Simulation summary

Calculations on Al/Ru-terminated RuAl(110) with one outermost Al atom replaced by Zn with r²SCAN+rVV10 on rescaled rev-vdW-DF2 geometries (remark: the same calculation in rev-vdW-DF2 missed its lab check on pure metals; the slab may have a lower magnetic state) yield a Zn-for-Al substitution energy vs. solid zinc and aluminum of 1.29 eV and an energy of segregation from the corresponding site 4.2 Å deep to this site (negative if favorable) of -0.43 eV.

Calculations on the etch step O2(g) → 2 O (each on 2 Ru) (O2 breaking its O-O bond) on clean Ru(10-10) (in-plane supercell area: 0.92 nm2) with r²SCAN+rVV10 (remark: not checked against measurements; no saddle was found; r2SCAN+rVV10's magnetism here may be an artefact) yield an E_TS − E_IS of 0.00 eV.